| crystal | symmetry | case | theory | remark | result |
|---|---|---|---|---|---|
| F on O's site in amorphous InGaZnO4 of low density (5.24 g/cm³) | - | at an O site originally bonded to Ga at 1.87 Å, In at 2.11 Å, In at 2.15 Å, Fermi level at the conduction band minimum, against ½F2 and ½O2 | r²SCAN | a learned potential made the glass; not checked against measurements; one site in one model | formation energy (charge +1) -0.74 eV |
| one Co atom on free-standing monolayer h-BN with a single N vacancy | - | where it lands from above, in a periodic sheet of 71 atoms | HSE06+rVV10 on r2SCAN+rVV10 geometries | - | highest filled level relative to the vacuum (on the atom's side) -5.50 eV; lowest empty level relative to the vacuum (on the atom's side) -2.12 eV |
| the gas-phase dissociative ionization e⁻ + SbHMe2 → SbHMe + CH3⁺ + 2 e⁻ | - | - | ωB97M-V//ωB97X-D3(BJ) | not checked against measurements | thermochemical threshold energy at 0 K 12.19 eV |
| 3C-carborundum | F-43m | Te_C center, 1 × 10²⁰ cm⁻³ defects in the +1 charge state, 1 unpaired electron each, excluding scattering by free carriers | PBEsol (partly with r2SCAN force constants) + T-matrix and Boltzmann transport | the same calculation in r2SCAN missed its lab check on dopants that give free carriers; the defect's scattering is probably a little low; leaves out scattering by the defect's spin or reorientation; may not be converged in the phonon mesh | lattice thermal conductivity at 200 K 209 W/(m K); lattice thermal conductivity at 400 K 136 W/(m K); lattice thermal conductivity at 600 K 101 W/(m K) |